Simulation summary

1. tetragonal HfNi2Si2 [No. 139], monocrystalline with (101) top facet, current flow in the plane of that facet and normal to [010], zero surface specularity: r2SCAN + a Boltzmann size-effect model (remark: not checked against measurements; its bulk resistivity comes from a calculation that missed its lab check) square-wire resistivity at 295 K and 5 nm linewidth 22.0 uOhm cm, square-wire resistivity at 295 K and 10 nm linewidth 15.6 uOhm cm, square-wire resistivity at 295 K and 20 nm linewidth 12.3 uOhm cm
2. orthorhombic ScNiGe [No. 62], after r2SCAN structural relaxation, unit cell with b < a < c: LAK ballistic conductance per unit area across the (111) plane 0.509 ×10¹⁵ S/m²